Relaxed structures from a DFT study of Ni at the coincidence interface of Rh(111) with two sheets of graphene

They can include metastable forms and reference structures, such as a clean host or a free molecule. Learned potentials proposed many of the starting structures, and made any amorphous part.

A slab (C64NiRh91, net moment 1.5 μB), relaxed in r2SCAN+rVV10 with the first 45 atoms held:
156
Lattice="9.3746 2.3196 0 -6.6962 6.9589 0 0 0 32.23" pbc="T T F"
C -3.356 3.497 9.67
C 5.347 3.485 9.67
C 4 3.873 9.671
C 6.356 4.457 9.671
C 3.663 5.233 9.67
C 4.673 6.205 9.671
C 5.68 2.144 9.925
C 3.005 2.914 9.928
C 7.684 4.075 9.928
C -2.361 4.456 9.925
C 2.336 5.615 9.925
C 4.34 7.546 9.928
C 4.676 1.186 10.109
C 3.344 1.572 10.128
C 7.012 1.767 10.12
C -0.698 2.72 10.128
C 8.012 2.727 10.109
C 1.674 3.304 10.109
C -1.03 4.066 10.109
C 1.343 4.65 10.12
C -2.7 5.798 10.12
C -4.032 6.185 10.109
C 2.008 6.963 10.109
C 3.008 7.923 10.128
C 2.346 0.584 10.385
C 0.992 0.979 10.434
C 0.657 2.349 10.385
C 9.347 2.323 10.385
C -0.012 5.023 10.369
C -0.347 6.391 10.406
C -1.7 6.785 10.369
C 0.67 7.366 10.369
Rh 0.968 2.531 12.643
Rh 9.034 2.502 12.643
Rh -0.329 4.842 12.638
Rh -4.348 7.182 12.643
Rh -1.699 7.15 12.638
Rh 0.985 7.182 12.638
Rh -1.703 2.513 12.715
Rh 3.668 2.546 12.715
Rh 6.334 2.536 12.712
Rh -3.027 4.827 12.712
Rh 5.01 4.845 12.739
Rh 2.348 4.853 12.712
Rh 3.69 7.157 12.715
Ni 1.548 3.256 5.138
C 5.272 3.466 6.531
C 4.937 4.821 6.497
C 3.603 5.215 6.539
C 5.939 5.787 6.525
C 4.277 2.496 6.598
C 2.937 2.883 6.649
C -2.1 3.08 6.585
C 6.609 3.079 6.58
C 7.61 4.045 6.606
C 2.599 4.249 6.626
C -3.771 4.82 6.582
C 3.261 6.562 6.592
C 4.265 7.526 6.607
C 4.602 1.146 6.668
C -0.433 1.331 6.687
C 6.943 1.727 6.656
C 1.925 1.909 6.724
C 0.573 2.298 6.729
C 9.285 2.304 6.694
C 0.236 3.663 6.721
C -1.105 4.049 6.669
C 1.249 4.638 6.707
C -1.43 5.401 6.692
C -2.767 5.785 6.66
C 0.914 5.992 6.704
C -0.425 6.369 6.723
C -5.445 6.555 6.687
C 1.922 6.949 6.668
C -3.099 7.136 6.692
C -4.437 7.513 6.706
C -0.757 7.72 6.687
C 1.585 8.299 6.681
Rh 5.012 1.739 14.85
Rh -1.675 4.08 14.85
Rh 0.987 4.06 14.84
Rh -3.033 6.403 14.84
Rh -0.346 6.392 14.841
Rh 2.319 6.397 14.85
Rh 1.006 8.713 14.84
Rh -0.337 1.749 14.86
Rh 2.325 1.746 14.86
Rh 3.661 4.064 14.859
Rh 6.362 4.068 14.859
Rh -5.705 6.401 14.86
Rh 5.008 6.404 14.859
Rh 0.992 0.98 17.025
Rh 3.676 0.979 17.02
Rh -3.028 3.3 17.02
Rh -0.35 3.305 17.02
Rh 2.332 3.3 17.023
Rh 5.011 3.301 17.02
Rh 7.687 3.3 17.023
Rh -4.365 5.618 17.023
Rh -1.687 5.619 17.014
Rh 0.992 5.618 17.014
Rh 3.671 5.617 17.02
Rh -0.347 7.939 17.014
Rh 2.327 7.934 17.02
Rh -1.684 2.524 19.218
Rh 0.991 2.525 19.221
Rh 3.668 2.526 19.218
Rh 6.352 2.523 19.214
Rh 9.031 2.527 19.221
Rh -0.348 4.845 19.213
Rh 2.328 4.846 19.214
Rh 5.01 4.846 19.211
Rh -3.023 4.85 19.214
Rh -4.365 7.168 19.221
Rh -1.686 7.167 19.213
Rh 0.994 7.165 19.213
Rh 3.672 7.169 19.218
Rh -0.347 1.754 21.417
Rh 2.334 1.755 21.417
Rh 5.012 1.754 21.412
Rh -1.685 4.073 21.412
Rh 0.993 4.075 21.413
Rh 3.673 4.074 21.412
Rh 6.35 4.073 21.412
Rh -5.702 6.392 21.417
Rh -3.022 6.392 21.413
Rh -0.346 6.393 21.411
Rh 2.333 6.393 21.412
Rh 5.012 6.392 21.412
Rh 0.993 8.712 21.413
Rh 0.994 0.981 23.585
Rh 3.673 0.981 23.584
Rh -3.024 3.3 23.583
Rh -0.346 3.302 23.585
Rh 2.333 3.301 23.585
Rh 5.011 3.3 23.583
Rh 7.689 3.3 23.585
Rh -4.363 5.62 23.585
Rh -1.684 5.62 23.585
Rh 0.993 5.621 23.586
Rh 3.672 5.621 23.583
Rh -0.346 7.939 23.585
Rh 2.332 7.939 23.584
Rh -1.687 2.528 25.733
Rh 0.993 2.529 25.733
Rh 3.671 2.529 25.733
Rh 6.348 2.529 25.733
Rh 9.028 2.529 25.733
Rh -3.025 4.848 25.733
Rh -0.347 4.848 25.734
Rh 2.332 4.849 25.733
Rh 5.01 4.848 25.733
Rh -4.365 7.168 25.733
Rh -1.687 7.168 25.734
Rh 0.993 7.168 25.734
Rh 3.672 7.168 25.733

A slab (C64NiRh91, net moment 1.5 μB), relaxed in r2SCAN+rVV10 with the first 45 atoms held:
156
Lattice="9.3746 2.3196 0 -6.6962 6.9589 0 0 0 32.23" pbc="T T F"
C -3.356 3.497 9.67
C 5.347 3.485 9.67
C 4 3.873 9.671
C 6.356 4.457 9.671
C 3.663 5.233 9.67
C 4.673 6.205 9.671
C 5.68 2.144 9.925
C 3.005 2.914 9.928
C 7.684 4.075 9.928
C -2.361 4.456 9.925
C 2.336 5.615 9.925
C 4.34 7.546 9.928
C 4.676 1.186 10.109
C 3.344 1.572 10.128
C 7.012 1.767 10.12
C -0.698 2.72 10.128
C 8.012 2.727 10.109
C 1.674 3.304 10.109
C -1.03 4.066 10.109
C 1.343 4.65 10.12
C -2.7 5.798 10.12
C -4.032 6.185 10.109
C 2.008 6.963 10.109
C 3.008 7.923 10.128
C 2.346 0.584 10.385
C 0.992 0.979 10.434
C 0.657 2.349 10.385
C 9.347 2.323 10.385
C -0.012 5.023 10.369
C -0.347 6.391 10.406
C -1.7 6.785 10.369
C 0.67 7.366 10.369
Rh 0.968 2.531 12.643
Rh 9.034 2.502 12.643
Rh -0.329 4.842 12.638
Rh -4.348 7.182 12.643
Rh -1.699 7.15 12.638
Rh 0.985 7.182 12.638
Rh -1.703 2.513 12.715
Rh 3.668 2.546 12.715
Rh 6.334 2.536 12.712
Rh -3.027 4.827 12.712
Rh 5.01 4.845 12.739
Rh 2.348 4.853 12.712
Rh 3.69 7.157 12.715
Ni 0.73 7.351 5.164
C -3.273 3.497 6.533
C 5.43 3.498 6.534
C 5.097 4.85 6.494
C 3.759 5.234 6.528
C -1.599 1.76 6.619
C 4.424 2.531 6.587
C 3.087 2.916 6.599
C -1.935 3.11 6.594
C 6.768 3.122 6.598
C 2.754 4.267 6.583
C -3.608 4.849 6.589
C -4.944 5.236 6.61
C 3.434 6.586 6.589
C 0.084 0.026 6.703
C 4.749 1.181 6.67
C -0.26 1.373 6.688
C 7.103 1.769 6.696
C 2.084 1.95 6.671
C 0.745 2.336 6.688
C 0.409 3.686 6.688
C -0.932 4.073 6.673
C 1.418 4.643 6.666
C -1.274 5.42 6.704
C -2.608 5.814 6.671
C 1.083 5.997 6.719
C -5.279 6.59 6.683
C 2.096 6.972 6.69
C -2.942 7.169 6.687
C -4.278 7.556 6.686
C -0.608 7.753 6.724
C 1.758 8.338 6.722
C -0.269 6.387 6.755
Rh 5.012 1.739 14.85
Rh -1.675 4.08 14.85
Rh 0.987 4.059 14.84
Rh -3.033 6.402 14.84
Rh -0.346 6.392 14.841
Rh 2.319 6.397 14.85
Rh 1.006 8.713 14.84
Rh -0.337 1.749 14.86
Rh 2.325 1.746 14.86
Rh 3.661 4.064 14.859
Rh 6.362 4.068 14.859
Rh -5.705 6.401 14.86
Rh 5.008 6.404 14.859
Rh 0.992 0.98 17.025
Rh 3.677 0.979 17.02
Rh -3.028 3.3 17.02
Rh -0.35 3.305 17.02
Rh 2.332 3.3 17.023
Rh 5.011 3.301 17.021
Rh 7.687 3.3 17.023
Rh -4.365 5.618 17.023
Rh -1.687 5.619 17.014
Rh 0.992 5.618 17.014
Rh 3.671 5.617 17.02
Rh -0.347 7.939 17.014
Rh 2.327 7.934 17.02
Rh -1.684 2.524 19.218
Rh 0.991 2.525 19.221
Rh 3.668 2.526 19.218
Rh 6.352 2.523 19.214
Rh 9.031 2.527 19.221
Rh -0.348 4.845 19.213
Rh 2.328 4.846 19.214
Rh 5.01 4.846 19.211
Rh -3.023 4.85 19.214
Rh -4.365 7.168 19.221
Rh -1.686 7.167 19.213
Rh 0.994 7.165 19.213
Rh 3.672 7.169 19.218
Rh -0.347 1.754 21.417
Rh 2.334 1.755 21.417
Rh 5.012 1.754 21.412
Rh -1.685 4.073 21.412
Rh 0.993 4.075 21.413
Rh 3.673 4.074 21.412
Rh 6.35 4.073 21.412
Rh -5.702 6.392 21.417
Rh -3.022 6.392 21.413
Rh -0.346 6.393 21.411
Rh 2.333 6.393 21.412
Rh 5.012 6.392 21.412
Rh 0.993 8.712 21.413
Rh 0.994 0.981 23.585
Rh 3.673 0.981 23.584
Rh -3.024 3.3 23.583
Rh -0.346 3.302 23.585
Rh 2.333 3.301 23.585
Rh 5.011 3.3 23.583
Rh 7.689 3.3 23.585
Rh -4.363 5.62 23.585
Rh -1.684 5.62 23.585
Rh 0.993 5.621 23.586
Rh 3.672 5.621 23.583
Rh -0.346 7.939 23.585
Rh 2.332 7.939 23.584
Rh -1.687 2.528 25.733
Rh 0.993 2.529 25.733
Rh 3.671 2.529 25.733
Rh 6.348 2.529 25.733
Rh 9.028 2.529 25.733
Rh -3.025 4.848 25.733
Rh -0.347 4.848 25.734
Rh 2.332 4.849 25.733
Rh 5.01 4.848 25.733
Rh -4.365 7.168 25.733
Rh -1.687 7.168 25.734
Rh 0.993 7.168 25.734
Rh 3.672 7.168 25.733
